Computed values

We ran r2SCAN on the Ni-Zn compound Ni3Zn4 (P63/m, #176) and found that its current spin polarization P (majority minus minority) is 0.00 %, its min. plasma freq. over all directions is 4.49 eV, its largest plasma energy ħω_p along any direction is 5.74 eV, its resistivity–mean free path product is 10.1 10⁻¹⁶ Ω m², its ρλ along the best axis is 8.0 10⁻¹⁶ Ω m² and its resistivity × electron MFP, worst axis is 11.7 10⁻¹⁶ Ω m². We ran r2SCAN on Ba4SI3 (R-3m, #166) and found that its current spin polarization P (majority minus minority) is 0.00 %, its min. plasma freq. over all directions is 2.47 eV, its largest plasma energy ħω_p along any direction is 3.32 eV, its resistivity–mean free path product is 29.6 10⁻¹⁶ Ω m², its ρλ along the best axis is 26.1 10⁻¹⁶ Ω m² and its resistivity × electron MFP, worst axis is 40.3 10⁻¹⁶ Ω m². We ran r2SCAN+rVV10 on KSrN4 (potassium strontium nitride) (C2/m, #12) and found that its current spin polarization P (majority minus minority) is 0.00 %, its √⟨v_F²⟩ is 2.57 10⁵ m/s, its min. plasma freq. over all directions is 1.04 eV, its resistivity–mean free path product is 63.2 10⁻¹⁶ Ω m², its ρλ along the best axis is 50.1 10⁻¹⁶ Ω m² and its resistivity × electron MFP, worst axis is 110.3 10⁻¹⁶ Ω m². When CsCl-type IrAl is calculated with r2SCAN, the current spin polarization P (majority minus minority) is 0.00 %, the min. plasma freq. over all directions is 4.38 eV, the largest plasma energy ħω_p along any direction is 4.38 eV, the resistivity–mean free path product is 23.9 10⁻¹⁶ Ω m², the ρλ along the best axis is 23.9 10⁻¹⁶ Ω m² and the resistivity × electron MFP, worst axis is 23.9 10⁻¹⁶ Ω m². We ran r2SCAN on the Ta-Au compound TaAu3 (Pm-3m, #221) and found that its current spin polarization P (majority minus minority) is 0.00 %, its min. plasma freq. over all directions is 2.46 eV, its largest plasma energy ħω_p along any direction is 2.46 eV, its resistivity–mean free path product is 19.2 10⁻¹⁶ Ω m², its ρλ along the best axis is 19.2 10⁻¹⁶ Ω m² and its resistivity × electron MFP, worst axis is 19.2 10⁻¹⁶ Ω m². We ran r2SCAN+rVV10 on CsCl-type CaCd and found that its current spin polarization P (majority minus minority) is 0.00 %, its √⟨v_F²⟩ is 8.88 10⁵ m/s, its min. plasma freq. over all directions is 6.63 eV, its resistivity–mean free path product is 10.4 10⁻¹⁶ Ω m², its ρλ along the best axis is 10.4 10⁻¹⁶ Ω m² and its resistivity × electron MFP, worst axis is 10.4 10⁻¹⁶ Ω m². We ran r2SCAN+rVV10 on Nb2PdS6 (niobium palladium sulfide) (C2/m, #12) and found that its current spin polarization P (majority minus minority) is 0.00 %, its √⟨v_F²⟩ is 3.58 10⁵ m/s, its min. plasma freq. over all directions is 0.24 eV, its resistivity–mean free path product is 71.3 10⁻¹⁶ Ω m², its ρλ along the best axis is 28.4 10⁻¹⁶ Ω m² and its intraband plasma frequency for a-axis polarisation is 0.29 eV. We ran r2SCAN on Ti4SiN3 (P63/mmc, #194) and found that its current spin polarization P (majority minus minority) is 0.00 %, its min. plasma freq. over all directions is 4.33 eV, its largest plasma energy ħω_p along any direction is 4.46 eV, its resistivity–mean free path product is 11.7 10⁻¹⁶ Ω m², its ρλ along the best axis is 11.3 10⁻¹⁶ Ω m² and its resistivity × electron MFP, worst axis is 12.6 10⁻¹⁶ Ω m². When KPb4S5 (C2/m) is calculated with r2SCAN+rVV10, the current spin polarization P (majority minus minority) is 0.00 %, the √⟨v_F²⟩ is 2.75 10⁵ m/s, the min. plasma freq. over all directions is 1.37 eV, the resistivity–mean free path product is 39.9 10⁻¹⁶ Ω m², the ρλ along the best axis is 29.3 10⁻¹⁶ Ω m² and the resistivity × electron MFP, worst axis is 68.3 10⁻¹⁶ Ω m². We ran r2SCAN on L12 ScIr3 and found that its current spin polarization P (majority minus minority) is 0.00 %, its min. plasma freq. over all directions is 6.28 eV, its largest plasma energy ħω_p along any direction is 6.28 eV, its resistivity–mean free path product is 6.3 10⁻¹⁶ Ω m², its ρλ along the best axis is 6.3 10⁻¹⁶ Ω m² and its resistivity × electron MFP, worst axis is 6.3 10⁻¹⁶ Ω m². When Re2N (P63/mmc) is calculated with r2SCAN, the current spin polarization P (majority minus minority) is 0.00 %, the min. plasma freq. over all directions is 4.84 eV, the largest plasma energy ħω_p along any direction is 5.69 eV, the resistivity–mean free path product is 11.0 10⁻¹⁶ Ω m², the ρλ along the best axis is 10.1 10⁻¹⁶ Ω m² and the resistivity × electron MFP, worst axis is 13.1 10⁻¹⁶ Ω m². When Sc3Si2 (scandium silicide) (P4/mbm, #127) is calculated with r2SCAN+rVV10, the current spin polarization P (majority minus minority) is 24 %, the √⟨v_F²⟩ is 2.55 10⁵ m/s, the min. plasma freq. over all directions is 2.31 eV, the resistivity–mean free path product is 21.4 10⁻¹⁶ Ω m², the ρλ along the best axis is 19.8 10⁻¹⁶ Ω m² and the resistivity × electron MFP, worst axis is 25.7 10⁻¹⁶ Ω m².